compound	system	theory	remark	ETS relative to the gas-phase reactant [eV]
reaction Ru(dmpd)2* → Ru(dmpd)* + dmpd* on Ru(0001) precovered with 5.0 O per nm²	1.59 nm² cell, dmpd: 2,4-dimethylpentadienyl	RPBE//rev-vdW-DF2	any barrier to entering the layer is left out; DFT didn't follow the whole path	2.33